{"compound": "Ga₅N₄As", "space_group": "I-4m2", "method": "DFT-PBEsol", "formation energy [eV/atom]": -0.3}
{"compound": "CuPdP", "space_group": "F-43m", "method": "DFT-PBEsol", "formation energy [eV/atom]": -0.2}
{"compound": "InBiO₄", "space_group": "Cmcm", "method": "MS-PBEl", "volume [Å³/atom]": 16}
{"compound": "tin dibromide", "space_group": "C2/m", "system": "at p = 8 GPa", "method": "r2SCAN+rVV10", "longest distance from Sn to its first shell of neighbours [Å]": 2.916, "change in volume [%]": -18.33}